{"formula": "clean NiSi(010) slab (Miller indices referred to the Pnma cell with b shortest)", "case": "surface Ni atom (bonded to 4 Si, and to 2 C of the adsorbate; 0.2 Å above the adsorbate-free surface's top heavy atom) beside intact adsorbed CoCp(CO)2, adsorbed at an areal density of 0.89/nm²", "xc": "RPBE ΔSCF on r2SCAN+rVV10 geometries", "remark": "its lab check passed, but had no case like this; the thin slab distorts; the surface is metastable, as it has a lower form; partly dissociated, with a bond stretched by over 18%; its calibration, in a metal, may not carry over; a bond of the surface opens", "Ni 2p3/2 core-level binding energy relative to E_F (calibrated against one experimental peak) [eV]": 853.05}
{"formula": "clean NiAl(110) surface", "case": "surface Ni atom (bonded to 6 Al and 4 Ni, and to Ga of the adsorbate; 0.2 Å below the adsorbate-free surface's top heavy atom) beside intact adsorbed GaEt3, adsorbed at an areal density of 1.08/nm²", "xc": "PBEsol ΔSCF on r2SCAN+rVV10 geometries", "remark": "its lab check passed, but had no case like this; at best metastable, as a reacted form is lower", "Ni 2p3/2 core-level binding energy relative to E_F (calibrated against one experimental peak) [eV]": 852.84, "ΔE_B(Ni 2p3/2) relative to the substrate line [eV]": -0.04}